Computed values

## GaAgRbF5 [Pmmm]
r2SCAN+D4 results
remark: without LO-TO splitting
maximum zone-center phonon frequency (no LO-TO splitting): 567 cm-1

## NbFrN2 [Fd-3m]
PBEsol results
remark: without LO-TO splitting
maximum zone-center phonon frequency (no LO-TO splitting): 1062 cm-1

## Sr4SbBiO [I4mm]
PET-MAD-S 1.6 (machine-learned potential) results
remark: without LO-TO splitting
maximum zone-center phonon frequency (no LO-TO splitting): 289 cm-1

## NiSi2 [Fm-3m], +3% uniaxial strain along [110]
MACE-MPA-0 (machine-learned potential) results
remark: without LO-TO splitting
maximum zone-center phonon frequency (no LO-TO splitting): 282 cm-1

## InIr2Sr2Si [P4mm]
HSE06 results
remark: without LO-TO splitting
maximum zone-center phonon frequency (no LO-TO splitting): 351 cm-1

## Heusler MgNi2Sb
MACE-MPA-0 (machine-learned potential) results
remark: without LO-TO splitting
maximum zone-center phonon frequency (no LO-TO splitting): 257 cm-1

## Y2C electride [R-3m], +1.5% shear strain between [11-20] and [1-100]
PBEsol results
remark: without LO-TO splitting
maximum zone-center phonon frequency (no LO-TO splitting): 397 cm-1

## GaV [Cmcm]
HSE12 results
remark: without LO-TO splitting
maximum zone-center phonon frequency (no LO-TO splitting): 332 cm-1

## Ti4C2SnP [P-6m2]
PET-OMAD-S (machine-learned potential) results
remark: without LO-TO splitting
maximum zone-center phonon frequency (no LO-TO splitting): 610 cm-1

## SiAs [I4mm]
r²SCAN results
remark: without LO-TO splitting
maximum zone-center phonon frequency (no LO-TO splitting): 348 cm-1

## Co3AsTe4 [I-42m]
PBEsol results
remark: without LO-TO splitting
maximum zone-center phonon frequency (no LO-TO splitting): 270 cm-1

## Zn2Zr3O8 [C2/m]
HSE06 results
remark: without LO-TO splitting
maximum zone-center phonon frequency (no LO-TO splitting): 676 cm-1